First-principles data

Crystal & Space group & Theory & ΔEf [eV atom⁻¹] \\
\hline
tetragonal indium germanate & P43212 & r²SCAN & -1.81 \\